We ran r²SCAN on Mn substituting for Al (MnAl) (site 1 of 3) in TiAl2 (No. 65) (1-in-24 replacement) and found that its density of states within about 0.4 eV of the Fermi energy is 0.486 states/eV per atom, its spin polarisation of the electronic states near the Fermi level is -4.53 % and its maximum site-projected spin moment is 3.438 Bohr magnetons. When Be substituting for Cr (BeCr) in AlB2-type chromium diboride (1-in-8 replacement) is calculated with r²SCAN+rVV10, the density of states within about 0.4 eV of the Fermi energy is 0.348 states/eV per atom, the spin polarisation of the electronic states near the Fermi level is 45.80 %, the total magnetic moment per cell is 12.29 Bohr magnetons and the maximum site-projected spin moment is 1.959 Bohr magnetons. When Ti substituting for Cu (TiCu) in orthorhombic copper germanium selenide (No. 44) (1-in-10 replacement) is calculated with r²SCAN, the density of states within about 0.4 eV of the Fermi energy is 0.214 states/eV per atom, the spin polarisation of the electronic states near the Fermi level is 22.96 %, the total magnetic moment per cell is 1.577 Bohr magnetons and the maximum site-projected spin moment is 1.174 Bohr magnetons. When Cu substituting for Co in ScCo4Al (F-43m) (1 in 16) is calculated with PBEsol, the density of states within about 0.4 eV of the Fermi energy is 1.160 states/eV per atom, the spin polarisation of the electronic states near the Fermi level is -38.58 % and the maximum site-projected spin moment is 0.938 Bohr magnetons. We ran PBEsol on V2MoSi (No. 40) and found that its density of states within about 0.4 eV of the Fermi energy is 0.822 states/eV per atom. When La substituting for Ba (LaBa) in BaMg2 (No. 194) (1-in-12 replacement) is calculated with optB88-vdW, the density of states within about 0.4 eV of the Fermi energy is 0.868 states/eV per atom. When a neutral vacant vanadium site (Va_V) (next to 5 C and 1 N) in Ti4V2C3N3 (No. 99) (48 atoms per supercell) is calculated with TM, the density of states within about 0.4 eV of the Fermi energy is 0.386 states/eV per atom. When N substituting for C (NC) in Hf2ZrC2 (No. 166) (1-in-14 replacement) is calculated with vdW-DF-cx, the density of states within about 0.4 eV of the Fermi energy is 0.493 states/eV per atom. We ran PBEsol on a neutral vacant Sb site (VSb) in Sr5Ge2Sb (No. 69) (32 atoms per supercell) and found that its density of states within about 0.4 eV of the Fermi energy is 0.403 states/eV per atom. We ran r²SCAN+rVV10 on ZrNbV4 (No. 216) and found that its density of states within about 0.4 eV of the Fermi energy is 1.575 states/eV per atom. When a neutral vacant Cu site (VCu) in Zr5CuSb3 (No. 193) (36 atoms per supercell) is calculated with HSE06, the density of states within about 0.4 eV of the Fermi energy is 0.484 states/eV per atom. When Ti5S4 (No. 87) is calculated with HSE06, the density of states within about 0.4 eV of the Fermi energy is 0.536 states/eV per atom. We ran PBEsol on a neutral B-on-As antisite in Ta3B2As (P63/mmc) (36-atom cell) and found that its density of states within about 0.4 eV of the Fermi energy is 0.292 states/eV per atom. When a neutral vacant Sr site (VSr) (20-fold site) in SrPt3 (No. 166) (36 atoms per supercell) is calculated with r²SCAN-L, the density of states within about 0.4 eV of the Fermi energy is 0.606 states/eV per atom. When ZrCo2Zn (P4/mmm) is calculated with PBEsol, the density of states within about 0.4 eV of the Fermi energy is 0.330 states/eV per atom. We ran mTASK on Ir substituting for Pt (site 3 of 3) in Th3Pt4 (R-3) (12.5% Ir) and found that its density of states within about 0.4 eV of the Fermi energy is 0.549 states/eV per atom. We ran PBEsol on a neutral H interstitial in Y3Au2Ag3 (P31m) (24-atom cell) and found that its density of states within about 0.4 eV of the Fermi energy is 0.594 states/eV per atom. We ran PBEsol on Cd substituting for Au (next to 2 In, 2 Sb and 2 Sn) in Au4InSnSb2 (I4/mmm) (1 in 16) and found that its density of states within about 0.4 eV of the Fermi energy is 0.463 states/eV per atom. When mitrofanovite Pt3Te4 is calculated with r²SCAN, the density of states within about 0.4 eV of the Fermi energy is 0.311 states/eV per atom. When Ni substituting for Pd (NiPd) in TiPt9Pd2 (No. 123) (1-in-4 replacement) is calculated with r²SCAN, the density of states within about 0.4 eV of the Fermi energy is 1.041 states/eV per atom, the spin polarisation of the electronic states near the Fermi level is -9.89 %, the total magnetic moment per cell is 1.885 Bohr magnetons and the maximum site-projected spin moment is 1.051 Bohr magnetons. When a neutral Nb antisite on the Ta site (NbTa) (site 2 of 4) in Ta4NbWP6 (No. 44) (36 atoms per supercell) is calculated with r²SCAN, the density of states within about 0.4 eV of the Fermi energy is 0.229 states/eV per atom. We ran HSE06 on Pt substituting for Ir (PtIr) (next to 4 Ir, 6 Ta and 2 W) in Ta3WIr4 (No. 47) (1-in-16 replacement) and found that its density of states within about 0.4 eV of the Fermi energy is 0.462 states/eV per atom. We ran r²SCAN on a neutral He interstitial defect (He_i) in Ta5Pd (No. 123) (24 atoms per supercell) and found that its density of states within about 0.4 eV of the Fermi energy is 0.860 states/eV per atom. We ran r²SCAN+D3(BJ) on Al substituting for Mg (AlMg) (next to 12 Mg) in Mg14CuBi (No. 187) (x_Al = 2.38%) and found that its density of states within about 0.4 eV of the Fermi energy is 0.339 states/eV per atom.